## SrGa(BO3)F2 in P-62c, temperature: 300, mass of: Ga, mass: 27.0
Boltzmann equation in r2SCAN, with Ga's mass set to 27 results
wave-like tunneling fraction of the lattice thermal conductivity at 300 K from the Boltzmann transport equation in r2SCAN with the mass of one element altered: 23.91 %
4-phonon to total scattering rate ratio τ_4ph⁻¹/τ_tot⁻¹ for heat-carrying modes with one element's mass rescaled (phonon BTE, r2SCAN, 300 K): 23.1 %
Λ50 at 300 K (phonon BTE, r2SCAN, mass of one element changed): 1.8 nm
lattice thermal conductivity along the a axis at 300 K from the Boltzmann transport equation in r2SCAN with the atomic mass of one element changed: 1.54 W/m-K
b-axis lattice thermal conductivity at 300 K (BTE, r2SCAN) with the atomic mass of one element changed: 1.54 W/m-K
lattice thermal conductivity along the c axis at 300 K (BTE, r2SCAN, one element's mass modified): 1.49 W/m-K

## GaAl2N3 in Cmc21, temperature: 300, mass of: Ga, mass: 27.0
Boltzmann equation in r2SCAN, with Ga's mass set to 27 results
wave-like tunneling fraction of the lattice thermal conductivity at 300 K from the Boltzmann transport equation in r2SCAN with the mass of one element altered: 0.51 %
4-phonon to total scattering rate ratio τ_4ph⁻¹/τ_tot⁻¹ for heat-carrying modes with one element's mass rescaled (phonon BTE, r2SCAN, 300 K): 2.0 %
Λ50 at 300 K (phonon BTE, r2SCAN, mass of one element changed): 405.1 nm
lattice thermal conductivity along the a axis at 300 K from the Boltzmann transport equation in r2SCAN with the atomic mass of one element changed: 238.50 W/m-K
b-axis lattice thermal conductivity at 300 K (BTE, r2SCAN) with the atomic mass of one element changed: 255.84 W/m-K
lattice thermal conductivity along the c axis at 300 K (BTE, r2SCAN, one element's mass modified): 242.05 W/m-K

## Ca2In2SeS4 in P-3m1, temperature: 300, mass of: Ca, mass: 24.3
Boltzmann equation in r2SCAN+rVV10, with Ca's mass set to 24.3 results
wave-like tunneling fraction of the lattice thermal conductivity at 300 K from the Boltzmann transport equation in r2SCAN with the mass of one element altered: 1.80 %
4-phonon to total scattering rate ratio τ_4ph⁻¹/τ_tot⁻¹ for heat-carrying modes with one element's mass rescaled (phonon BTE, r2SCAN, 300 K): 10.4 %
Λ50 at 300 K (phonon BTE, r2SCAN, mass of one element changed): 41.4 nm
lattice thermal conductivity along the a axis at 300 K from the Boltzmann transport equation in r2SCAN with the atomic mass of one element changed: 10.24 W/m-K
b-axis lattice thermal conductivity at 300 K (BTE, r2SCAN) with the atomic mass of one element changed: 10.24 W/m-K
lattice thermal conductivity along the c axis at 300 K (BTE, r2SCAN, one element's mass modified): 2.14 W/m-K

## PbSiTeO6 in P312, temperature: 300, mass of: Pb, mass: 87.6
Boltzmann equation in r2SCAN, with Pb's mass set to 87.6 results
wave-like tunneling fraction of the lattice thermal conductivity at 300 K from the Boltzmann transport equation in r2SCAN with the mass of one element altered: 2.91 %
4-phonon to total scattering rate ratio τ_4ph⁻¹/τ_tot⁻¹ for heat-carrying modes with one element's mass rescaled (phonon BTE, r2SCAN, 300 K): 14.8 %
Λ50 at 300 K (phonon BTE, r2SCAN, mass of one element changed): 23.0 nm
lattice thermal conductivity along the a axis at 300 K from the Boltzmann transport equation in r2SCAN with the atomic mass of one element changed: 8.61 W/m-K
b-axis lattice thermal conductivity at 300 K (BTE, r2SCAN) with the atomic mass of one element changed: 8.61 W/m-K
lattice thermal conductivity along the c axis at 300 K (BTE, r2SCAN, one element's mass modified): 3.73 W/m-K

## Al2GeSe in P-4m2, temperature: 300, mass of: Se, mass: 160.0
Boltzmann equation in r2SCAN, with Se's mass set to 160 results
wave-like tunneling fraction of the lattice thermal conductivity at 300 K from the Boltzmann transport equation in r2SCAN with the mass of one element altered: 0.19 %
4-phonon to total scattering rate ratio τ_4ph⁻¹/τ_tot⁻¹ for heat-carrying modes with one element's mass rescaled (phonon BTE, r2SCAN, 300 K): 8.7 %
Λ50 at 300 K (phonon BTE, r2SCAN, mass of one element changed): 238.7 nm
lattice thermal conductivity along the a axis at 300 K from the Boltzmann transport equation in r2SCAN with the atomic mass of one element changed: 21.56 W/m-K
b-axis lattice thermal conductivity at 300 K (BTE, r2SCAN) with the atomic mass of one element changed: 21.56 W/m-K
lattice thermal conductivity along the c axis at 300 K (BTE, r2SCAN, one element's mass modified): 18.87 W/m-K

## AlSiO3 in P-31m, temperature: 300, grain: 20, mass of: Al, mass: 69.7
Boltzmann equation in r2SCAN, with Al's mass set to 69.7 results
wave-like tunneling fraction of the lattice thermal conductivity at 300 K from the Boltzmann transport equation in r2SCAN with the mass of one element altered: 1.00 %
4-phonon to total scattering rate ratio τ_4ph⁻¹/τ_tot⁻¹ for heat-carrying modes with one element's mass rescaled (phonon BTE, r2SCAN, 300 K): 2.0 %
Λ50 at 300 K (phonon BTE, r2SCAN, mass of one element changed): 253.6 nm
lattice thermal conductivity along the a axis at 300 K from the Boltzmann transport equation in r2SCAN with the atomic mass of one element changed: 47.87 W/m-K
b-axis lattice thermal conductivity at 300 K (BTE, r2SCAN) with the atomic mass of one element changed: 47.87 W/m-K
lattice thermal conductivity along the c axis at 300 K (BTE, r2SCAN, one element's mass modified): 41.61 W/m-K

## MgCdTe2 in P-4m2, temperature: 300, mass of: Cd, mass: 65.4
Boltzmann equation in r2SCAN+rVV10, with Cd's mass set to 65.4 results
wave-like tunneling fraction of the lattice thermal conductivity at 300 K from the Boltzmann transport equation in r2SCAN with the mass of one element altered: 0.58 %
4-phonon to total scattering rate ratio τ_4ph⁻¹/τ_tot⁻¹ for heat-carrying modes with one element's mass rescaled (phonon BTE, r2SCAN, 300 K): 31.7 %
Λ50 at 300 K (phonon BTE, r2SCAN, mass of one element changed): 177.8 nm
lattice thermal conductivity along the a axis at 300 K from the Boltzmann transport equation in r2SCAN with the atomic mass of one element changed: 7.98 W/m-K
b-axis lattice thermal conductivity at 300 K (BTE, r2SCAN) with the atomic mass of one element changed: 7.98 W/m-K
lattice thermal conductivity along the c axis at 300 K (BTE, r2SCAN, one element's mass modified): 7.55 W/m-K

## Mg3ZnS4 in Pmn21, temperature: 300, mass of: Zn, mass: 24.3
Boltzmann equation in r2SCAN+rVV10, with Zn's mass set to 24.3 results
wave-like tunneling fraction of the lattice thermal conductivity at 300 K from the Boltzmann transport equation in r2SCAN with the mass of one element altered: 1.62 %
4-phonon to total scattering rate ratio τ_4ph⁻¹/τ_tot⁻¹ for heat-carrying modes with one element's mass rescaled (phonon BTE, r2SCAN, 300 K): 13.8 %
Λ50 at 300 K (phonon BTE, r2SCAN, mass of one element changed): 78.1 nm
lattice thermal conductivity along the a axis at 300 K from the Boltzmann transport equation in r2SCAN with the atomic mass of one element changed: 26.58 W/m-K
b-axis lattice thermal conductivity at 300 K (BTE, r2SCAN) with the atomic mass of one element changed: 25.79 W/m-K
lattice thermal conductivity along the c axis at 300 K (BTE, r2SCAN, one element's mass modified): 26.10 W/m-K